Computed values

ZrHfO4 in Pc, point defect F_O, polar orthorhombic phase, Hf and Zr in alternate (001) planes, charge 0, spin 1/2, on the O site with 1 Hf and 2 Zr at a mean 2.11 Å, about C1 symmetry, nucleus: F with 2 Zr at 2.20 to 2.30 Å, 1 Hf at 2.23 Å and 1 O at 2.47 Å, part of the defect, 2.2 Å from the atom with the most spin by PBEsol on HSE06 geometries → Voronoi spin population of the atom 0.014 electrons
cubic Y2O3 in Ia-3, point defect v_O, charge -1, spin 1/2, about C1 symmetry, nucleus: Y with 5 O at 2.23 to 2.33 Å, 3.55 Å from the atom with the most spin by PBEsol on HSE06 geometries → Voronoi spin population of the atom 0.005 electrons
beta-Si3N4 in P63/m, B on Si's site next to C on N's site, charge -1, spin 1/2, on the N site with 3 Si at a mean 1.73 Å, about Cs symmetry, nucleus: Si with 3 N at 1.74 to 1.76 Å and 1 C at 1.82 Å, 1.82 Å from the atom with the most spin, mean of 2 alike by PBEsol on HSE06 geometries → Voronoi spin population of the atom 0.030 electrons
4H-SiC in P6_3mc, point defect F_C, 4H polytype, charge +2, spin 1/2, on the quasi-cubic site of C, about Cs symmetry, nucleus: Si with 3 C at 1.82 to 1.84 Å, with the most spin, mean of 2 alike by PBEsol on HSE06 geometries (remark: this charge is never the stable one) → Voronoi spin population of the atom 0.198 electrons
diamond cubic Si, nearest-neighbor Zn_Si–In_Si pair, charge 0, spin 1/2, about Cs symmetry, nucleus: In with 3 Si at 2.52 to 2.54 Å and 1 Zn at 2.89 Å, part of the defect, 3.94 Å from the atom with the most spin by r2SCAN on HSE06 geometries (remark: the cell is far too small for this state) → Voronoi spin population of the atom 0.019 electrons
alpha-quartz SiO2, point defect Cu_Si, charge -2, spin 1/2, about C2 symmetry, nucleus: Si with 4 O at 1.56 to 1.65 Å, 3.12 Å from the atom with the most spin, mean of 2 alike by HSE06 → Voronoi spin population of the atom 0.003 electrons, net p-electron spin within the atom's projector augmented-wave sphere 0.001 electrons, d contribution to the site's PAW-sphere spin magnetisation 0.001 electrons
monoclinic HfO2 in P21/c, Zr on Hf's site, charge -1, spin 1/2, about C1 symmetry, nucleus: Zr with 7 O at 2.11 to 2.30 Å, part of the defect and with the most spin by PBEsol on HSE06 geometries → Voronoi spin population of the atom 0.316 electrons
bixbyite In2O3, point defect v_In, charge +2, spin 3/2, on the In site with 6 O at a mean 2.19 Å, about C2 symmetry, nucleus: In with 6 O at 2.15 to 2.24 Å, 4.79 Å from the atom with the most spin by PBEsol on HSE06 geometries (remark: a lower, rearranged state exists; the state is in doubt; the ground state is unsure; not a gapped ground state in this method) → Voronoi spin population of the atom 0.000 electrons
zinc-blende SiGe, nearest-neighbor F_i–v_Ge pair, an ordered alloy, charge -1, spin 1, about Cs symmetry, nucleus: Si with 4 Ge at 2.40 to 2.42 Å, 2.42 Å from the atom with the most spin, mean of 2 alike, the lower in isotropic coupling's size of 2 such by PBEsol on HSE06 geometries → Voronoi spin population of the atom 0.051 electrons
sinoite (Si2N2O), nearest-neighbor v_N–O_N pair, charge -1, spin 1/2, about C1 symmetry, nucleus: Si with 1 O at 1.63 Å and 3 N at 1.71 to 1.73 Å, 5.26 Å from the atom with the most spin by PBEsol on HSE06 geometries → Voronoi spin population of the atom 0.015 electrons
C in Fd-3m, point defect Al_C, charge +1, spin 1, about C3v symmetry, nucleus: C with 4 C at 1.54 to 1.56 Å, 2.53 Å from the atom with the most spin, mean of 3 alike by r2SCAN on HSE06 geometries (remark: probably depends on the cell's size) → Voronoi spin population of the atom 0.009 electrons